[PBEsol] TaRu3 [Pm-3m]: volume per atom = 14.3 A^3/atom
[r2SCAN] monoclinic RbCaVI4Cl2 [C2]: volume per atom = 39.8 A^3/atom